DFT results

Ta4NbRu5 in P4/mmm by r2SCAN → EFG tensor eigenvalue Vzz for Nb -1.11 ×10²¹ V/m², EFG asymmetry parameter η at the Nb site 0.00, absolute value of eQV_zz/h at the niobium nucleus 8.60 MHz, highest-frequency Nb NQR line 1.43 MHz
YZnAl3 in I4mm by r2SCAN → EFG tensor eigenvalue Vzz for Y 3.45 ×10²¹ V/m², EFG asymmetry parameter η at the Y site 0.00, EFG tensor eigenvalue Vzz for Zn -0.30 ×10²¹ V/m², EFG asymmetry parameter η at the Zn site 0.00, absolute value of eQV_zz/h at the zinc nucleus 0.898 MHz, highest-frequency Zn NQR line 0.269 MHz